Au₅Ag₆Ga, (001) slab, t_film ≈ 12 Å, surface ∥ parent {110}_tet, Li replacing the outermost Ag by DFT-PBEsol → avg. NN distance r_NN 2.777 Å, vertical distance between the top and bottom atoms 10.28 Å, first-neighbor distance from a substitutional site to the film's host atoms 2.873 Å